Mg3Sb2(0001) covered by ZrW2(111) by r2SCAN+rVV10 → shortest interfacial contact distance 2.83 Å, interface dipole potential 2.22 eV
SrCN2(01-12) covered by MnIr(112) by r2SCAN+rVV10 → shortest interfacial contact distance 2.05 Å, interface dipole potential 1.64 eV